HSE06 gives the Y_Al–Y_Al complex in α-alumina (charge +2, spin 1, about C1 symmetry, nucleus: Y with 8 O at 2.07 to 2.99 Å, part of the defect, 4.27 Å from the atom with the most spin) (remark: the isotropic part lacks core polarization) a ⁸⁹Y HFC principal value (smallest in magnitude) of -7.43 MHz, a ⁸⁹Y principal hyperfine coupling constant (intermediate in magnitude) of -9.42 MHz and a largest-magnitude principal component of A(⁸⁹Y) of -14.4 MHz.
r²SCAN gives Zr diffusion along the coincidence interface of Cu(001) with TiN(001) (13:9 supercell match, relative rotation 33.7°, with the strain (1.5% and 1.5%) applied to TiN) (remark: this method missed its lab check; an idealized interface; may depend on the cell's width) a change in diffusion activation energy from bulk to boundary (direction of lowest activation energy) of 0.22 eV and an E_a,gb(min) − E_a,bulk + ΔE_seg of -1.24 eV.
DD-r²SCAN predicts that Ga on Si's site next to N on O's site in α-quartz SiO2 [P3221] (in its lowest form at each charge) (remark: depends on the cell's size; not checked against measurements) has a relaxation volume ΔV_rel of the +1 charge state, Fermi energy at the valence band edge of -1.5 Å3 and a defect relaxation volume in charge state +1 at E_F = E_CBM of 19.1 Å3.
optB88-vdW//rev-vdW-DF2 predicts that H₂O* on Ir(100) (remark: the same calculation in rev-vdW-DF2 missed its lab check) has an adsorption energy, with more negative values meaning stronger binding of -0.56 eV.
PBEsol gives the band of the bend of CH bonded to two C and Mo (the lower in wavenumber of 2 such; one mode per cell) at the reacting site after the step RuCp2 → Ru(C5H5)* + C5H5* on adsorbate-free Mo(110) (A_cell = 1.1 nm²) (remark: not checked against measurements; the product may have lower forms) an infrared intensity per cell for polarization perpendicular to the surface of 2.1 km/mol.
rev-vdW-DF2 with HSE06 band edges predicts that the Ti_Bi defect in rhombohedral bismuth selenide (each chemical potential set to the energy per atom of the pure element) (remark: not checked against measurements) has a defect formation energy E^f for a mid-gap Fermi level of -1.90 eV and a lowest-formation-energy charge state at midgap of 1 e.
rev-vdW-DF2 gives the band of the Si-C stretch of CH3 bonded to Si (one mode per cell) at the reacting site before the step SiMe3* → SiMe2* + Me* (earlier: SiMe3(NMe2) dissociates at its bond to NMe2) on bare Ru(0001) (1.0 nm² cell) (remark: such values missed their lab check in r2SCAN+rVV10) a harmonic vibrational frequency of 644 cm-1.
HSE06 on r²SCAN geometries gives interstitial beryllium at an undissociated basal-plane screw dislocation in GaN (gallium nitride) [No. 186] (Burgers vector 1/3⟨11-20⟩, line along ⟨11-20⟩, core structure: shuffle set, in the middle of a six-membered ring, one defect per 12.7 Å of line) (remark: the same calculation in r2SCAN missed its lab check in Si; the core shifts or is rebuilt, so it depends on the defects' spacing) a dislocation binding energy of the defect with charge +2, positive if attractive of 2.31 eV.
PBEsol on r²SCAN geometries predicts that Hf migration by the vacancy mechanism in ZrC [Fm-3m] (on Zr's site, paired with a vacancy of Zr) (remark: not checked against measurements; a lower resting form isn't counted) has a solute–vacancy binding energy (positive = attractive) of 0.02 eV.
r²SCAN on HSE06 geometries gives Si on Hf's site next to Sr on Hf's site in monoclinic HfO2 [P21/c] (charge -1, spin 1/2, about C1 symmetry, nucleus: O with 1 O at 2.08 Å and 3 Hf at 2.10 to 2.16 Å, with the most spin) (remark: this charge is never the stable one; in a test radical the isotropic part was over 25% off the all-electron value) an isotropic ¹⁷O hyperfine constant A_iso of -102 MHz and an electron–nuclear dipolar coupling constant T for ¹⁷O (A∥ = A_iso + 2T) of -80.5 MHz.
ωB97M-V/C-PCM//B3LYP-D4 gives HF-mediated Ga–P bond scission in the GaP model cluster Ga(OH)₂(H₂O)-PH₂ in water (extra explicit H2O: 3, etchant: 1 mol/L, path: alternative to lowest found, mechanism: metal binds incoming group first) (remark: this method missed its lab check; the metal has fewer neighbors than in many solids, so may react far more easily than its film; the metal may hold too few waters; ωB97M-V's barriers on metals are below measured ones) a Gibbs free energy barrier at 25 °C (largest rise from the reactants or any preceding minimum) of 76.4 kJ mol⁻¹.
r²SCAN gives a Ga atom (with a share of the trapped electrons; neighbours O at 1.88, 1.88 and 1.90 Å; nearest metal Zn at 2.49 Å; 1.61 Å from the defect) at an O vacancy with one H 3.6 Å away (charge -1; as H on metal; the missing O was bonded to 1 Ga and 3 Zn; the metals nearest to the vacant site are Zn at 1.2 Å, Ga at 1.6 Å, Zn at 2.4 Å, Ga at 3.0 Å and Ga at 3.5 Å) in amorphous In-Ga-Zn oxide (In:Ga:Zn = 1:3:2) (remark: such values missed their lab check; a learned potential made the glass; metals trap two of the electrons, and in HSE06 such forms are almost never as stable as charge +1; the sign means little, as η is near 1) a ⁷¹Ga QCC (C_Q) of 17.2 MHz and an EFG tensor asymmetry of 0.86.
HSE06 on r²SCAN geometries predicts that lead-doped germanium (Fd-3m) with a substitutional dopant concentration of 3.4×10²⁰ cm⁻³ (0.781 at.%) (periodic neutral impurities, r2SCAN lattice of the undoped host, spin-orbit coupling neglected, conduction band minimum taken at the L point) (remark: not checked against measurements; other states lie between the host-like edges) has a calculated E_LUMO − E_HOMO of the doped cell over the sampled k-points of 0.664 eV.
r²SCAN on HSE06 geometries gives the Cr_B defect in c-boron nitride (charge -1, spin 2, about Cs symmetry, nucleus: N with 3 B at 1.49 to 1.51 Å and 1 Cr at 1.86 Å, 1.86 Å from the atom with the most spin, mean of 2 alike) a ¹⁴N NQCC of -2.78 MHz and a site spin magnetisation (Voronoi-cell integration) of 0.074 electrons.
rev-vdW-DF2 gives the reaction H2* → 2 H* on Si-terminated tetragonal WSi2(112) precovered with 4.8 CH per nm² (lateral cell area: 1.24 nm²) (remark: the surface itself rearranges) a H–H distance at the transition state (breaking bond) of 0.90 angstrom, a magnitude of the imaginary frequency at the transition state in the rigid-slab approximation of 603 cm-1, a q_ads(TS), net Bader charge of -0.20 e and a ZPE correction to the forward barrier of -0.01 eV.
r²SCAN-D4/SMD//B3LYP-D4 gives water attack on cluster-modeled ZnTe (Zn(OH)(H₂O)₂-TeH) with Zn-Te bond rupture in aqueous solution (neat H₂O, hydrolytic route, 3 added explicit H₂O) (remark: this method missed its lab check; the vibrations don't confirm a saddle; includes the metal's uptake of water; the metal may hold too few waters) a Gibbs energy of activation Δ‡G from separated reactants (zinc–tellurium bond cleavage, T = 25 °C) of 33.9 kJ mol⁻¹.